With r²SCAN+rVV10 with HSE06 band edges, we obtain for substitutional iron on the tungsten site in 2H-WSe2 (No. 194) a (3−/2−) thermodynamic transition level above the valence band edge of 1.50 eV and a (3−/2−) thermodynamic transition level below the conduction band edge of 0.00 eV.
Calculations on substitutional indium on the cadmium site in Cd2ZnO3 (No. 44) with r²SCAN with HSE06 band edges (remark: further charges may be stable; Its formation energy is below zero at every Fermi level, so either the crystal takes up this defect in bulk, or a competing phase that would limit it isn't listed) yield a (0/+) thermodynamic transition level above the valence band edge of 1.25 eV and a donor ionization energy (0/+) of 0.01 eV.
Calculations on interstitial tellurium in Zn4TeSe3 (No. 160) (in the growth environment that most promotes this defect) with r²SCAN+rVV10 with HSE06 band edges (remark: further charges may be stable) yield a ΔH_f (E_F = E_VBM + E_g/2) of 3.05 eV.
With DFT (r2SCAN), we obtain for a (001)-oriented RhAsS surface (No. 29) (As-terminated, with Rh beneath, from the bulk band edges) a VBM depth below vacuum of 5.85 eV.
With r²SCAN with HSE06 band edges, we obtain for a bismuth monovacancy in BiO2 (No. 15) (4e (0, 0.23, 0.25), μ_i from equilibrium with the host's decomposition phases) (remark: further charges may be stable) a ΔH_f (E_F = E_VBM + E_g/2) of 3.96 eV.
Calculations on hydrogen at an interstitial site in Zn3BeO4 (No. 31) with r²SCAN with HSE06 band edges yield a (−/+) thermodynamic transition level above the valence band edge of 3.25 eV and a (−/+) thermodynamic transition level below the conduction band edge of 0.24 eV.
Calculations on a (20-1)-oriented Ag2In2Te3S surface (No. 5) (Te-terminated, with In beneath, from the bulk band edges) with hybrid DFT (HSE06) yield a VBM depth below vacuum of 5.57 eV.
Calculations on a gallium monovacancy in GaN with hybrid DFT (HSE06) (remark: another spin is within 0.1 eV) yield a net spin magnetic moment m_s at defect charge +1 of 0 μB and a net spin magnetic moment m_s at defect charge 0 of 3 μB.
Calculations on a tungsten monovacancy in ScWN3 (No. 11) (reservoirs: phases into which the host would decompose) with r²SCAN with HSE06 band edges (remark: further charges may be stable) yield a ΔH_f (E_F = E_VBM + E_g/2) of 3.58 eV.
With r²SCAN with HSE06 band edges, we obtain for C on O's site in BaWO4 (P21/c) (site 4e at 0.22 0.73 0.55) (remark: further charges may be stable) a (2−/0) thermodynamic transition level above the valence band edge of 3.53 eV and a (2−/0) thermodynamic transition level below the conduction band edge of 1.61 eV.
With DFT (r2SCAN), we obtain for a (10-10)-oriented NiPtIrO6 surface (No. 163) (terminated by PtO2 (out of PtIrO4), with IrO2 (out of PtIrO4) and Ni2O4 beneath) a direction-averaged surface stress (tensile positive) of 0.2 N/m.
With r²SCAN+rVV10, we obtain for Ge2O3(SO4) (Pmn21) a S–O nearest-neighbor distance of 1.41 Å and a Ge–O nearest-neighbor distance of 1.72 Å.